Simulation summary

According to WC, Ge3SiO8 [Imm2] (remark: doubtful: it includes the strain energy of another functional's geometry) has an enthalpy of formation of -1.96 eV atom⁻¹.
At the MACE-MPA-0+D3(BJ) (machine-learned potential) level, MgZn6O7 [C2/m] shows a bulk modulus K of 188 GPa.